Crystal  Functional  Work per unit area to separate the interface into two free surfaces [J m⁻²]  Shortest nearest-neighbor distance across the interface [Å]  Dipole potential step across the interface [eV]
RbBr (110) [Fm-3m] covered by SrZrO3 (110) [Pm-3m]  r2SCAN+rVV10  0.471  2.77  0.960